First-principles data

Ru [P63/mmc], Ti-N pair (Ti on Ru's site and interstitial N), 96-site supercell, 1.98 Å apart, sharing 4 host neighbours, N beside 5 Ru | DFT-r2SCAN | V_rel(pair) − ΣV_rel(isolated defects): -0.9 Å³ | maximum displacement d_max of the host atoms: 0.13 angstrom | net Bader charge of titanium: 1.48 e | minimum Ti-Ru distance: 2.58 angstrom | off-centre shift of titanium relative to its lattice site: 0.11 angstrom | net Bader charge of nitrogen: -1.19 e